Calculated properties

Task: estimate the r2SCAN+rVV10 result for melt-quenched amorphous Ge20As5Te30S45 (remark: a learned potential made the glass).
Answer: material density 3.841 g/cm³, E-modulus 17.0 GPa, mean coordination number 2.48, mean bond distance 2.392 Å and energy of formation -0.131 eV atom⁻¹

Q: What does r²SCAN give for a-Zr50W11B39 (remark: a learned potential made the glass)?
A: The material density is 7.423 g/cm³, the mean bond distance is 2.790 Å and the energy of formation is -0.269 eV atom⁻¹.

Q: What does r²SCAN give for amorphous Zr50Ti31Al19 (remark: a learned potential made the glass)?
A: The material density is 5.430 g/cm³, the mean coordination number is 12.2, the mean bond distance is 3.045 Å and the energy of formation is -0.0645 eV atom⁻¹.

Q: What does r2SCAN+rVV10 give for amorphous Si57Ge19Al12Zr12 oxide (remark: a learned potential made the glass)?
A: The material density is 2.878 g/cm³, the E-modulus is 62.7 GPa, the average cation coordination number is 4.20, the mean bond distance is 1.723 Å and the energy of formation is -2.81 eV atom⁻¹.

Task: estimate the r²SCAN result for melt-quenched amorphous Si0.51Y0.25La0.18Zr0.06O1.298N0.325 (remark: a learned potential made the glass).
Answer: static k value 13.6

Task: estimate the r2SCAN+rVV10 result for melt-quenched amorphous Ge18Sb26Te9Se47 (remark: a learned potential made the glass).
Answer: material density 5.106 g/cm³, E-modulus 21.0 GPa, mean coordination number 2.70, mean bond distance 2.600 Å and energy of formation -0.131 eV atom⁻¹

Q: What does r²SCAN give for amorphous Fe43Ni35P22 (remark: a learned potential made the glass)?
A: The material density is 7.457 g/cm³, the mean coordination number is 12.0, the mean bond distance is 2.518 Å and the energy of formation is -0.193 eV atom⁻¹.

Q: What does r2SCAN with HSE06's shift give for melt-quenched amorphous Si20Sb50Te30 (at.%) (remark: a learned potential made the glass; this method failed a lab check: Tauc gap, between like materials)?
A: The calculated E_Tauc is 0.373 eV.

Q: What does r²SCAN give for amorphous Ca68Ti20La12 (remark: a learned potential made the glass)?
A: The material density is 2.370 g/cm³, the mean coordination number is 12.1, the mean bond distance is 3.728 Å and the energy of formation is 0.194 eV atom⁻¹.

Q: What does r²SCAN give for melt-quenched amorphous 93.6SiO2·6.4B2O3 (remark: a learned potential made the glass)?
A: The static k value is 3.53.

Task: estimate the r2SCAN+rVV10 result for melt-quenched amorphous 70.1SiO2·26La2O3·3.9B2O3 (remark: a learned potential made the glass).
Answer: material density 4.246 g/cm³, E-modulus 70.9 GPa, average cation coordination number 5.27, mean bond distance 2.112 Å and energy of formation -3.30 eV atom⁻¹

Q: What does r2SCAN+rVV10 give for melt-quenched amorphous Ge18Se82 (remark: a learned potential made the glass)?
A: The material density is 4.201 g/cm³, the E-modulus is 13.5 GPa, the mean coordination number is 2.36, the mean bond distance is 2.373 Å and the energy of formation is -0.0747 eV atom⁻¹.

Q: What does r²SCAN give for a-Fe50Ni33P17 (remark: a learned potential made the glass)?
A: The material density is 7.614 g/cm³, the mean coordination number is 12.2, the mean bond distance is 2.530 Å and the energy of formation is -0.135 eV atom⁻¹.

Task: estimate the r2SCAN+D3 result for melt-quenched amorphous Ga15Ge35Si10S40 (remark: a learned potential made the glass).
Answer: ΔE_f -0.246 eV atom⁻¹

Q: What does r2SCAN with HSE06's shift give for melt-quenched amorphous 74.2HfO2·14.5Nb2O5·11.3Ta2O5 (remark: a learned potential made the glass)?
A: The calculated E_Tauc is 4.42 eV.

Task: estimate the r²SCAN result for melt-quenched amorphous 52.9SnO2·23.3ZnO·18MgO·5.8Al2O3 (remark: a learned potential made the glass).
Answer: static k value 13.0